Compound & Symmetry & System & Theory & Remark & Huang Rhys factor (charge 0, from the geometry of charge -1) & Effective phonon energy (charge 0, along the 0/-1 configuration coordinate) [meV] & Huang Rhys factor (charge -1, from the geometry of charge 0) & Effective phonon energy (charge -1, along the 0/-1 configuration coordinate) [meV] & Emission width at 0 K (electron capture at charge 0) [eV] & Emission width at 0 K (hole capture at charge -1) [eV] \\
\hline
alpha-quartz silica & P3$_2$21 & F substitutional on O neighboring a vacant O site, overall spin moment 1 μB when the defect charge is 0, 0 μB when it is -1, metastable arrangement when it is 0 & DD-r2SCAN & it has rearranged away from the named sites; one vibration describes it poorly; such values missed their lab check & 110 & 22 & 92 & 36 & 0.55 & 0.67 \\